Formula & Space group & System & Theory & Remark & Result & measured \\
\hline
1T-PdSe2 & P-3m1 & +1.2% shear, axes [0001] and [1-100] & OFR2 & - & density of states within about 0.2 eV of the Fermi level 0.395 states/eV per atom; mean Fermi velocity 5.278 10⁵ m/s; energy relative to the unstrained cell 0.183 meV/atom; shear stress 0.254 GPa & - \\
In5GaP3Sb3 & P3m1 & - & MACE-MPA-0 (machine-learned potential) & without LO-TO splitting & top optical phonon 315 cm-1 & - \\
bismuth telluride (Bi2Te3) & P-3m1 & (0001) biaxial strain, ε = -1% & GLLB-SC & - & hole mass (harmonic mean over directions) 0.506 m_e & unstrained Bi2Te3 (R-3m): hole mass 0.2 m_e (300 K) \\
Ni5Ag3 intermetallic & Pmm2 & - & DFT-r2SCAN & - & density 9.775 g/cm³; mean distance to the nearest neighbour 2.525 Å; lattice constant a 2.673 Å; lattice constant b 8.546 Å; lattice constant c 4.590 Å; mean distance from the Ni site to its 12 nearest neighbours 2.632 Å & - \\
ordered CdSi0.5Ge0.5O3 & R-3 & R-3 atomic arrangement with 0% mixed pairs & DFT-HSE06 & - & energy of formation -1.79 eV/atom & - \\
tantalum tungsten molybdenum nitride (TaWMoN3) & R3 & uniaxially strained by -0.75% along [0001] & DFT-PBEsol & - & density of states within about 0.4 eV of the Fermi level 0.412 states/eV per atom; energy relative to the unstrained cell 1.351 meV/atom; uniaxial stress, positive in tension -5.324 GPa & - \\
FeNiCu2 intermetallic & I-4m2 & - & MACE-MPA-0 (machine-learned potential) & - & energy of formation 0.05 eV/atom & - \\
PdSn3 & Cmce & +0.5% biaxial strain in the (001) plane & DFT-r2SCAN & - & density of states within about 0.4 eV of the Fermi level 0.356 states/eV per atom; energy relative to the unstrained cell 0.445 meV/atom; mean in-plane stress, positive in tension 0.626 GPa & - \\
ordered CdSe0.125Te0.875 & Fmm2 & - & DFT-r2SCAN & - & lattice constant a 9.200 Å; lattice constant b 18.40 Å; lattice constant c 13.00 Å; density 5.647 g/cm³; mean distance to the nearest neighbour 2.785 Å & - \\
yttrium tantalum oxide (Y3TaO7) & Cmcm & (010) biaxial strain, ε = -3% & AK13 & - & computed smallest direct gap 3.949 eV & - \\
CrSi2-type TaGe2 & - & - & HISS & - & density of states within about 0.2 eV of the Fermi level 0.287 states/eV per atom; shear modulus (Hill average) 131.1 GPa; Young's modulus (Hill average) 316.1 GPa; elastic constant C11 327.5 GPa; elastic constant C12 82.60 GPa; elastic constant C13 85.73 GPa & - \\
potassium calcium tantalum oxide (K2CaTa2O7) & I4/mmm & - & DFT-HSE06 & - & energy of formation -2.80 eV/atom & - \\
Cr2FeNi3 intermetallic & P4/mmm & - & DFT-PBEsol & - & density 8.727 g/cm³; mean distance to the nearest neighbour 2.417 Å; lattice constant a 2.417 Å; lattice constant c 10.94 Å; mean distance from the Cr site to its 12 nearest neighbours 2.474 Å & - \\
calcium vanadium oxide (Ca2VO4) & Pbam & spin polarisation off & DFT (LDA) & - & computed band gap 0.00 eV & - \\
sodium lead gallium oxide (NaPb2GaO4) & I-42m & - & DFT-r2SCAN & - & volume 17.4 Å³/atom & - \\
C10H8N2O2Te & P-1 & - & SevenNet-l3i5+D3(BJ) (machine-learned potential) & doubtful: it relaxed to a cell whose proportions differ from the given one's by over 8% & shear modulus (Hill average) 5.68 GPa; Young's modulus (Hill average) 15.08 GPa; Poisson's ratio (Hill average) 0.328 & - \\
Ca2AuO2Cl & R-3m & +2% biaxial strain in the (0001) plane & DFT (LDA) & - & energy relative to the unstrained cell 5.835 meV/atom; mean in-plane stress, positive in tension 2.597 GPa & - \\
HfPd2In & P4/mmm & - & v2-sregTM & - & density of states within about 0.2 eV of the Fermi level 0.490 states/eV per atom; mean Fermi velocity 4.314 10⁵ m/s & - \\
NiAuAgIn intermetallic & I-4m2 & at 6 GPa & DFT-PBEsol & - & density of states within about 0.4 eV of the Fermi level 0.431 states/eV per atom & - \\
Ti4Cr3C2N5 & R3m & fixed Hf4Cr3C2N5 cell & PBEsol+DMFT & - & largest lasting moment of a d shell in the paramagnet 3.012 μB; largest instantaneous moment of a d shell 3.307 μB & - \\
Fe7Ni3 & C2/m & - & MACE-MPA-0 (machine-learned potential) & - & shear modulus (Hill average) 50.85 GPa; Young's modulus (Hill average) 136.5 GPa; Poisson's ratio (Hill average) 0.342; longitudinal speed of sound in a polycrystal 5.104 km/s; transverse speed of sound in a polycrystal 2.500 km/s; elastic Debye temperature 369.6 K & Fe0.7Ni0.3 (alloy, fcc, Fm-3m): longitudinal speed of sound 4.65 km/s (polycrystal, 298 K, austenitic, 30% Ni, ultrasonic), transverse speed of sound 2.69 km/s (polycrystal, 298 K, austenitic, 30% Ni, ultrasonic) \\
ordered In0.875Al0.125N & Cm & at 8 GPa & DFT-PBEsol & doubtful: the gap is so narrow that the bands may be inverted & mean electron mass 0.05 m_e & - \\
TiPdNiAl intermetallic & P-6m2 & fixed HfPdNiAl cell & DFT-r2SCAN & - & mean distance to the nearest neighbour 2.559 Å; mean distance from the Ti site to its first shell of neighbours 2.842 Å & - \\
nickel molybdenum silicide (NiMo2Si2) & C2/m & - & DFT-r2SCAN & - & volume 13.2 Å³/atom & - \\
HfSeI2 & R3m & - & DFT (LDA) & doubtful: it relaxed to a cell whose proportions differ from the given one's by over 8% & lowest optical phonon at the zone centre (negative if imaginary) 88.00 cm⁻¹ & - \\
Sc2TiZnN & P4/mmm & -1.5% uniaxial strain along [001] & DFT (LDA) & - & density of states within about 0.2 eV of the Fermi level 0.550 states/eV per atom; energy relative to the unstrained cell 3.372 meV/atom; uniaxial stress, positive in tension -4.639 GPa & - \\
pyrite-type GeN2 & Pa-3 & uniaxially strained by -1% along [111] & DFT-r2SCAN & - & onset of strong absorption (10 per μm) 4.057 eV; reflectance at 589 nm 20.17 %; refractive index at 589 nm 2.631; extinction coefficient at 589 nm 0.000; refractive index at 193 nm 3.335; extinction coefficient at 193 nm 1.391 & - \\
FePd2Ag & P4/mmm & - & RPA@PBEsol & doubtful: it includes the strain energy of another functional's geometry & energy of formation -0.13 eV/atom & - \\
Ti4GeN2 & Cmcm & uniaxially strained by +1.5% along [100] & DFT-PBEsol & - & computed band gap 0.00 eV & - \\
Mg3SnPb2As3Sb3 & Cm & - & SG4 & - & energy of formation -0.05 eV/atom & - \\
CoPt2Ni8 intermetallic & C2/m & - & PBEsol+SOC & - & net moment 0.67 μB/atom & - \\
Au2Sb3 & P63/mmc & - & mBEEF & - & density of states within about 0.2 eV of the Fermi level 0.464 states/eV per atom & - \\